DFT results

Within PET-OMat-S (machine-learned potential), the (110) surface of half-Heusler LuPtBi (space group F-43m) (4.6 Å film) is found to have a surface energy of 0.88 J/m2. Within DFT (PBE), the (11-20) surface of Li2Na2SeTe (space group No. 160) (11.8 Å film) (remark: doubtful: it includes the strain energy of another functional's geometry) is found to have a surface energy of 0.27 J/m2.